Computed values

When the second transition state for Ge–O bond breaking in GeO wet etching by aqueous HF with H3O⁺ (cluster model Ge(OH)-OGeOH) (3 further explicit waters, etchant at 1 mol/L, its parts already together, associative path; at this point: Ge-F forms, Ge-O breaks and H transfer) is calculated with B3LYP-D4/C-PCM, the internuclear distance of the scissile Ge–O bond to the leaving group is 1.834 angstrom, the imag. freq. (abs. value) is 172 cm^-1, the incipient Ge–F bond length is 2.318 angstrom and the ∠(incoming group···central atom–leaving group) is 87 deg. When the first transition state in the aqueous cleavage of the Ge-O bond of Ge(OH)3-OGe(OH)3 (a cluster model of GeO2) by water (1 further explicit water, in pure water, associative path; at this point: Ge-O forms) is calculated with B3LYP-D4/C-PCM, the internuclear distance of the scissile Ge–O bond to the leaving group is 1.781 angstrom, the imag. freq. (abs. value) is 57 cm^-1, the incipient Ge–O bond length is 2.519 angstrom and the ∠(incoming group···central atom–leaving group) is 77 deg.